Simulation summary

When an O atom (in Cl3H2Hf2O3; bonded to H and Hf; accepting an H bond from O) of the adsorbed product of the step Hf-O-H* + HfCl4 → Hf-O-HfCl3* + HCl (earlier: HfCl4 binds at O-H and loses Cl as HCl, then H2O replaces the grafted group's Cl with OH, releasing HCl (three times)) on α-cristobalite SiO2(101) with 4.9 single silanols per nm² (coverage 0.61 per nm²) is calculated with r²SCAN ΔSCF on r²SCAN+rVV10 geometries (remark: its lab check passed, but had no case like this; the product may have lower forms), the O 1s binding energy (referenced to the vacuum level of the adsorbate-free surface, calibrated to one measured line) is 538.17 eV, the ΔBE(O 1s) vs. the substrate peak is 0.20 eV, the initial-state contribution to the O 1s core-level shift relative to the substrate peak is 0.26 eV and the core-hole screening contribution to the O 1s BE shift relative to the substrate signal is -0.06 eV.